Simulation summary

Compound, Symmetry, Theory, G [GPa], Modulus of elasticity in tension [GPa]
La4BiTe7, "P-4m2, No. 115", r²SCAN+rVV10, 30, 77
Mn2V3O8, "Pca21, No. 29", r²SCAN+U+rVV10, 46, 126
Zn5Te4Se, "P3m1, No. 156", r²SCAN, 25, 65
BaTb2O4, Pnma, r²SCAN, 62, 161
CrB-type strontium monosilicide, -, r²SCAN, 34, 81
TiV2, "I4/mmm, No. 139", PBEsol, 37, 104
HfCd, "P4/nmm, No. 129", r²SCAN, 39, 102
Cu2Ti3O8, "C2/m, No. 12", r²SCAN+U, 67, 175